First-principles data

Calculations on C15H12N2O4S in P-1 with r2SCAN+rVV10 yield a hole mass (at 2° from b) of 1.1 m_e, a hole mass (at 17° from the normal to the bc plane) of 6.7 m_e and a hole mass (at 2° from the normal to the ab plane) of 38 m_e.